{"formula": "Hg2Cd4Se5Te", "sg": "#156", "case": "point defect Ga_Cd (site 4 of 4), 1 of 16 replaced", "xc": "DFT (PBEsol)", "calculated HOMO-LUMO gap [eV]": 0.000}
{"formula": "ZnSrOTe", "sg": "#186", "case": "neutral point defect v_Sr, 32-atom host supercell", "xc": "HSE06 hybrid DFT", "calculated HOMO-LUMO gap [eV]": 0.000}
{"formula": "NaMgCuF6", "sg": "P312", "case": "neutral F vacancy, 27-atom cell", "xc": "HISS", "calculated HOMO-LUMO gap [eV]": 2.957, "total spin magnetic moment of the cell [Bohr magnetons]": 5, "largest local magnetic moment (spin contribution) [Bohr magnetons]": 1.345}
{"formula": "Sn3TiS8", "sg": "#12", "case": "point defect Bi_Sn (site 1 of 2), 1 of 6 replaced", "xc": "HSE06 hybrid DFT", "calculated HOMO-LUMO gap [eV]": 0.000}